Simulation summary

precursor complex for gas-phase conversion of HfI4 and Si(OSiH3)3 into HfI3 and SiI(OSiH3)3, doublet; second reactant: a molecular model of an E′ centre, which is a threefold Si with an unpaired electron; surface modeled: silica by PBE0-D3(BJ)//ωB97X-D3(BJ) (remark: not checked against measurements; strong spin-orbit coupling is left out) → enthalpy relative to the separated reactants at 298 K -83.6 kJ/mol
product complex of the vapor-phase ligand redistribution MoOCl3 + Al(CH3)3 → MoO(CH3)Cl2 + Al(CH3)2Cl, doublet by PW6B95-D3(BJ)//ωB97X-D3(BJ) (remark: not checked against measurements) → enthalpy relative to the separated reactants at 298 K -179.7 kJ/mol
encounter complex of MoOCl4 and Si(NH2)(OSiH3)3 on the gas-phase pathway to Mo(OSi(OSiH3)3)(NH2)Cl4, singlet; second reactant: a molecular model of an amino group on oxide; surface modeled: silicon oxynitride by PBE0-D3(BJ)//ωB97X-D3(BJ) (remark: not checked against measurements) → enthalpy relative to the separated reactants at 298 K -58.8 kJ/mol
the reactant complex of the gas-phase protolysis SiH3N(CH3)2 + HCOOH → SiH3OCHO + HN(CH3)2, singlet by PW6B95-D3(BJ)//ωB97X-D3(BJ) (remark: not checked against measurements) → enthalpy relative to the separated reactants at 298 K -35.1 kJ/mol